DFT results

wurtzite gallium nitride, S_N-Fe_Ga pair, charge +1, spin 5/2, about C3v symmetry, nucleus: Ga with 4 N at 1.94 to 1.96 Å, 3.23 Å from the atom with the most spin, mean of 6 alike by hybrid DFT (HSE06) → nuclear quadrupole coupling constant (NQCC) of gallium-69 -5.43 MHz, asymmetry parameter η 0.49, atomic spin population (Voronoi partitioning) 0.010 electrons, s-orbital spin population in the atom's PAW sphere 0.002 electrons, p-orbital spin population in the atom's PAW sphere 0.005 electrons, d-orbital spin population in the atom's PAW sphere 0.004 electrons